HSEsol predicts that CdSnSe₂ [P4/mmm] has a minimum optical phonon frequency ω_min at the Γ point (imaginary modes negative) of 38.69 cm⁻¹.
HSE06 gives beta-bismuth tetratitanate (biaxially strained by +2% in the (001) plane, cell otherwise fixed) a minimum optical phonon frequency ω_min at the Γ point (imaginary modes negative) of -87.71 cm⁻¹.